Computed values

[r2SCAN] orthorhombic Ta-Pd compound Ta₄Pd (Fmmm, #69): mean atomic volume = 17.3 Å³/atom
[PET-OMat-S (machine-learned potential)] HgCd2TeSe2 (Cm): mean atomic volume = 32.3 Å³/atom